Computed values

compound & space group & method & result \\
\hline
CoIn$_2$SnO$_6$ & R3, #146 & r2SCAN+U & G-modulus 66.8 GPa; tensile modulus 177 GPa; Poisson ratio 0.33; D$_{calc}$ 6.93 g/cm³; bulk modulus 169 GPa; elastic anisotropy (universal index) 0.24 \\
Hf$_2$CuAuGa$_2$ & P3m1, #156 & r2SCAN & interband ε$_2$ averaged over 800–2500 nm 21 \\